At the r2SCAN level, Cr5FeS8 [C2/m, monoclinic] shows a largest atom-resolved magnetic moment of 3.25 μ_B, a magnetic polarization J of 0.59 T, an abs((N_↑ − N_↓)/(N_↑ + N_↓)) at E_F of 100 % and an energetic preference for ferromagnetism over the lowest-lying alternative ordering of -55 meV per magnetic atom.